Compound & Space group & Method & Result \\
\hline
L12 Zr$_3$In & - & r2SCAN meta-GGA & heat of formation -0.3 eV/atom \\
FeIr$_2$Zn$_2$ & I4/mmm & r2SCAN meta-GGA & calculated VBM–CBM gap 0.0 eV \\